formula, symmetry, case, theory, remark, formation enthalpy [eV]
Cd3ZnS4, Pm, "point defect V_S^{0} (site 3 of 8), relative to the pure elements, supercell of 32 atoms", DFT-HSE06, doubtful: it includes the strain energy of another functional's geometry, 3.02
Ge7Si3C4, Cm, "point defect V_Ge^{0} (site 3 of 7), relative to the pure elements, supercell of 42 atoms", DFT-r2SCAN, -, 2.23
PtPbAsO6, P312, "point defect H_i^{0}, relative to the pure elements, supercell of 27 atoms", r2SCAN+rVV10, doubtful: it includes the strain energy of another functional's geometry, -1.28
TaOI2, -, "point defect V_Ta^{0} in a sheet, relative to the pure elements, supercell of 32 atoms", DFT-PBEsol, doubtful: the cell isn't fully relaxed, 5.78
Mg4YCu2, R-3m, "point defect Y_Mg^{0} (4-fold site), relative to the pure elements, supercell of 28 atoms", DFT-HSE06, doubtful: it includes the strain energy of another functional's geometry, 0.68
Ti6Sn2O, Fm-3m, "point defect Ti_i^{0}, relative to the pure elements, supercell of 36 atoms", DFT (LDA), doubtful: it includes the strain energy of another functional's geometry, 2.61
K2Hg2AsSb, P3m1, "point defect As_Sb^{0}, relative to the pure elements, supercell of 24 atoms", PET-OMAD-S (machine-learned potential), -, -0.03
AgCu2SbTe4, I-42m, "point defect V_Ag^{0}, relative to the pure elements, supercell of 40 atoms", MACE-MPA-0 (machine-learned potential), -, 0.55
Zr2TiMo3N6, P312, "point defect Zr_Mo^{0} (site 3 of 3), relative to the pure elements, supercell of 36 atoms", DFT-HSE06, doubtful: it includes the strain energy of another functional's geometry, -1.16
CaRhGa3, I4mm, "point defect V_Ga^{0} (8-fold site), relative to the pure elements, supercell of 25 atoms", DFT-PBEsol, -, 1.53
V2MoFe, P4/mmm, "point defect Mo_V^{0}, relative to the pure elements, supercell of 32 atoms", PET-MAD-S 1.6 (machine-learned potential), -, 0.73
Pd5Ag2Bi, C2/m, "point defect Ag_Pd^{0} (next to 4 Ag, 2 Bi and 6 Pd), relative to the pure elements, supercell of 32 atoms", TM, doubtful: it includes the strain energy of another functional's geometry, 0.32
ZrSi2C3, Pmm2, "neutral C vacancy (site 3 of 4), 48-atom cell, from the pure elements", rMS-RPBEl, doubtful: it includes the strain energy of another functional's geometry, -0.18
Ga5AlN5As, P3, "point defect V_Ga^{0} (site 3 of 3), relative to the pure elements, supercell of 36 atoms", r2SCAN+rVV10, doubtful: it includes the strain energy of another functional's geometry, 7.01
V15Pt, Pm-3m, "point defect Pt_V^{0} (site 1 of 4), 32-atom supercell, V-rich conditions", DFT-r2SCAN, -, 0.73
filled skutterudite BaOs4Sb12, -, "point defect V_Os^{0}, relative to the pure elements, supercell of 34 atoms", r2SCAN+SOC, doubtful: it includes the strain energy of another functional's geometry, 1.23
Sc3SiS2, Immm, "point defect Si_S^{0}, relative to the pure elements, supercell of 30 atoms", DFT-HSE06, doubtful: it includes the strain energy of another functional's geometry, 2.76
MnRu2As, Fm-3m, "point defect H_i^{0}, relative to the pure elements, supercell of 32 atoms", DFT-r2SCAN, -, 1.14
Nb5Ge2Sb, I4/mcm, "neutral Sb-on-Nb antisite (11-fold site), 32-atom cell, from the pure elements", DFT-HSE06, doubtful: it includes the strain energy of another functional's geometry, 2.54
Zr4SiC2, P2_1/m, "point defect V_Zr^{0} (16-fold site), relative to the pure elements, supercell of 28 atoms", DFT (LDA), doubtful: it includes the strain energy of another functional's geometry, 4.67
YRuP, P-62m, "point defect V_P^{0} (next to 3 Ru and 6 Y), relative to the pure elements, supercell of 27 atoms", DFT-PBEsol, -, 4.48
Sr2IrN2, I4/mmm, "point defect V_Ir^{0}, relative to the pure elements, supercell of 25 atoms", DFT-HSE06, doubtful: it includes the strain energy of another functional's geometry, 1.44
Rb2Ba3Cu2Sb2S10, C2/m, "point defect Sb_S^{0} (next to 1 Cu and 1 S), relative to the pure elements, supercell of 38 atoms", DFT-PBEsol, doubtful: it relaxed to a cell whose proportions differ from the given one's by over 8%, 1.81
MgZn2S3, P31m, "point defect V_S^{0} (next to 1 Mg and 3 Zn), relative to the pure elements, supercell of 36 atoms", DFT-PBEsol, -, 3.88